Calculated properties

| Formula | Symmetry | System | Functional | Remark | Result |
|---|---|---|---|---|---|
| HfN | Fm-3m | randomly placed Ta atoms on Hf sites, 12.0 per 100 lattice sites, or 24% of the Hf sites | DFT-PBEsol | - | typical distance from Ta to the nearest Ta 3.02 Å; typical distance from Ta to the nearest Hf 3.08 Å; typical distance from Ta to the nearest N 2.20 Å; typical distance from Hf to the nearest Hf 3.13 Å; typical distance from Hf to the nearest N 2.21 Å; typical distance from N to the nearest N 3.11 Å |
| BaZrO3 | No. 221 | cubic perovskite structure, in tension along [111], other stresses relaxed | DFT (r2SCAN) | past the first instability in r2SCAN | transverse strain (along [1-10], at 7.5% tensile strain) -1.9 %; transverse strain (along [1-10], at 10% tensile strain) -2.4 %; transverse strain (along [1-10], at 12.5% tensile strain) -2.9 %; transverse strain (along [1-10], at 15% tensile strain) -3.4 %; transverse strain (along [1-10], at 17.5% tensile strain) -3.9 %; transverse strain (along [1-10], at 20% tensile strain) -4.3 % |
| the aqueous half-reaction [CuF4(H2O)2]⁻ + e⁻ ⇌ [CuF4]²⁻ + 2 H2O | - | - | ωB97M-V/SMD//B3LYP-D4 with no outer waters and a literature proton hydration energy | this method missed its lab check; the method's mean absolute error on like measurements is 0.49 V | standard reduction potential vs SHE 2.33 V |
| vacuum-separated HfO2 (101) slab containing 6 cation planes and constructed from the tetragonal structure (space group P42/nmc) | - | indexed on a 3.6 × 3.6 × 5.2 Å cell, bare, doped with 2 In for Hf and 1 O vacancy per 45 Å² cell, dopants in the middle layers | r²SCAN on r²SCAN+rVV10 geometries | not checked against measurements; the doped film is only metastable; includes a rearrangement of a face | solution energy (taking up bixbyite In2O3 and giving off monoclinic HfO2) 0.485 eV per In; magnitude of the change on doping in the vacuum-level step 0.26 eV |